Simulation summary

r2SCAN+rVV10 run on beta-bismuth monoiodide [C2/m] finished: mean phonon frequency ⟨ω⟩ for Bi atoms = 76 cm⁻¹, mean phonon frequency ⟨ω⟩ for I atoms = 71 cm⁻¹
r2SCAN run on Ag2BaCaP2 [P-3m1] finished: mean phonon frequency ⟨ω⟩ for Ba atoms = 87 cm⁻¹, mean phonon frequency ⟨ω⟩ for Ca atoms = 158 cm⁻¹, mean phonon frequency ⟨ω⟩ for Ag atoms = 95 cm⁻¹, mean phonon frequency ⟨ω⟩ for P atoms = 212 cm⁻¹